DFT results

With DFT (r2SCAN), we obtain for interstitial Co in HfZrO4 (P-1) (an ordered alloy) a cobalt Bader net charge at a total defect charge of +4 of 1.54 e, a cobalt Bader net charge at a total defect charge of +3 of 1.39 e, a cobalt Bader net charge at a total defect charge of +2 of 1.09 e, a cobalt Bader net charge at a total defect charge of 0 of 0.45 e and a cobalt Bader net charge at a total defect charge of -1 of 0.10 e.